Computed values

Within WC, VCo2Sn (Fm-3m) is found to have a DOS near E$_F$ (about ±0.4 eV) of 1.053 states/eV per atom, a spin polarization near the Fermi level of 29.24 % and a maximum spin magnetic moment on a single atom of 1.000 μ_B.
A slab model of the (10-11) surface of Zr (with a thickness of about 10 Å) was studied in revPBE, where its DOS near E$_F$ (about ±0.2 eV) equals 1.508 states/eV per atom.
Ge on the Al site (GeAl) (next to 8 Al and 4 Cu) in Al$_3$Cu$_2$ (I4/mmm, no. 139) (1 out of 15) was studied in PET-MAD-S 1.6 (machine-learned potential), where its ΔE$_{sub}$ equals 0.6 eV.
AlIn$_2$As$_2$Sb(11-20) surface (P3m1, no. 156) (slab thickness = 8.6 Å) was studied in DFT (PBE), where its ionization energy equals 4.8 eV.
A (0001) film of Sc2O3 (about 7 Å thick) was studied in WC, where its E$_{vac}$ − E$_{CBM}$ equals 3.6 eV.
Within DFT (PBEsol), ordered TiNb$_{0.5}$Ta$_{0.5}$Al$_4$ (Cm, no. 8) is found to have an E$_f$ of -0.4 eV atom⁻¹.
ScNaNCl (R3m, no. 160) was studied in DFT (PBEsol), where its compression modulus equals 72 GPa.
Within DFT (PBEsol), LaSbTe(100) surface (P4/nmm, no. 129) (slab thickness = 4.4 Å) is found to have an E$_{vac}$ − E$_{CBM}$ of 4.7 eV.
cubic La$_2$O$_3$ (Ia-3, no. 206) was studied in DFT (PBEsol), where its calculated width of the largest electronic gap close to E$_F$ equals 3.424 eV and its calculated E$_{LUMO}$ − E$_{HOMO}$ equals 3.424 eV. Experimentally, La2O3 (C-form, Ia-3) has an optical gap of 5.6 eV (film, onset of strong absorption, UV absorption edge).
MoN (P6$_3$/mmc, no. 194) was studied in DFT (PBEsol), where its cell parameter a equals 2.834 Å and its unit-cell edge length c equals 11.30 Å.
ordered Sn$_{0.5}$Ge$_{0.5}$O$_2$(110) surface (I4$_1$md, no. 109) (slab thickness = 9.2 Å) was studied in MACE-MPA-0+D3(BJ) (machine-learned potential), where its specific surface energy equals 1.3 J/m2.
A neutral interstitial B atom (B$_{i}$) in δ-Al$_3$Pd$_2$ (P-3m1, no. 164) (30-atom supercell) was studied in r2SCAN meta-GGA, where its maximum atomic displacement in the host lattice equals 0.264 Å.
ordered Ge$_{0.5}$Si$_{0.5}$O$_2$ (P2$_1$/c, no. 14) was studied in DFT (PBEsol), where its minimum interatomic distance equals 1.766 Å.
PbMg$_3$O$_4$ (I4mm, no. 107) was studied in rev-vdW-DF2, where its CBM effective mass equals 0.99 m0.
Within DFT (PBEsol), a neutral Zn antisite on the Sb site (ZnSb) (site 3 of 4) in ordered FeZn$_{0.5}$Hg$_{0.5}$Sb$_2$ (P-3m1, no. 164) (48-atom supercell) is found to have a mean outward relaxation of the nearest neighbours around the defect of -0.079 Å and a maximum atomic displacement in the host lattice of 0.178 Å.
CuAu-type PtNi(110) surface (slab thickness = 5.8 Å) was studied in DFT (PBE), where its DOS near E$_F$ (about ±0.2 eV) equals 1.774 states/eV per atom, its spin polarization near the Fermi level equals -40.52 % and its maximum spin magnetic moment on a single atom equals 0.864 μ_B.